First-principles data

niobium(III) nitride (space group I41md, tetragonal); DFT-r2SCAN; calculated band gap 0.50 eV [lab value: NbN (phase not stated): band gap 0 eV (a metal, no gap)]
Cu3ZnO4 (space group Pmm2, orthorhombic); SevenNet-l3i5 (machine-learned potential); enthalpy of formation -0.65 eV per atom